Calculated properties

We ran optB88-vdW//rev-vdW-DF2 on the bond scission of adsorbed COH that gives CO* and H* on rhodium (211) (remark: not checked against measurements) and found that its ΔE_rxn (species adsorbed separately) is -0.95 eV.